{"formula": "α-cristobalite SiO2(101) surface with 4.9 single silanol groups/nm²", "case": "reaction O-SiH2(SiH3)* + H2O → O-SiH2(OH)* + SiH4 (co-reactant's ligand exchange; following O-H* + Si3H8 → O-SiH2(SiH3)* + SiH4; the grafted Si is bonded to one O of the surface), simulation cell of area 1.63 nm²", "xc": "r2SCAN+rVV10", "computed thin-slab band gap including surface states before the reaction [eV]": 5.69, "computed thin-slab band gap including surface states at the transition state [eV]": 3.79, "computed E_LUMO − E_HOMO of the thin slab after the step (surface states counted, any volatile product removed) [eV]": 6.51}
{"formula": "bare wurtzite ZnO(10-10)", "case": "reaction SiCl4 → SiCl3* + Cl* (dissociative adsorption), 1.34 nm² cell", "xc": "HSE06-D3(BJ)//r2SCAN+rVV10", "computed thin-slab band gap including surface states before the reaction [eV]": 2.51, "vacuum-referenced highest occupied level of the unreacted slab [eV]": -6.73, "E_LUMO − E_vac of the slab before reaction [eV]": -4.22, "computed band gap Eg of the thin slab with its surface states in the product-adsorbed configuration [eV]": 2.55}
{"formula": "chlorine-passivated Si(100)-2×1 surface with one chlorine atom on each dimer atom", "case": "etch step Cl2(g) → Cl (on a further Si) + Cl (on a further Si and its neighbour Si), with the surface's Si-Si parted (the first reaction of Cl2 near the C-Si dimer bond of (*Si)2(*SiCl)CCl; C in place of the reacting Si atom), in-plane cell area of 1.18 nm²", "xc": "r2SCAN+rVV10", "remark": "its k-points omit Γ, so the gap may be too wide", "computed band gap of the thin slab before the reaction step, including surface states [eV]": 1.45, "computed band gap of the thin slab at the transition state, including surface states [eV]": 0.62, "computed energy gap Eg of the thin slab with its surface states after reaction, before product desorption [eV]": 1.38}
{"formula": "hydroxylated α-Al2O3(0001) (15.3 bridging OH nm⁻²)", "case": "reaction O-H* + Ge(OMe)4 → O-Ge(OMe)3* + MeOH (first ligand exchange), simulation cell of area 1.37 nm²", "xc": "HSE06-D3(BJ)//r2SCAN+rVV10", "computed thin-slab band gap including surface states before the reaction [eV]": 5.66, "vacuum-referenced highest occupied level of the unreacted slab [eV]": -6.32, "E_LUMO − E_vac of the slab before reaction [eV]": -0.67, "computed E_LUMO − E_HOMO of the thin slab after the step (surface states counted, any volatile product removed) [eV]": 5.52, "slab HOMO energy vs. vacuum after reaction (any gas-phase product removed) [eV]": -6.16, "vacuum-aligned lowest empty level of the slab after reaction and purge of any gaseous product [eV]": -0.64}